Simulation summary

HfNbN2 (Pmmn) | PET-MAD-S 1.6 (machine-learned potential) | E − E(P-6m2 ordering) -8.851 meV per atom
BiAsS3, two-dimensional (2D) nanosheet | GGA-PBE | electron affinity χ 5.1 eV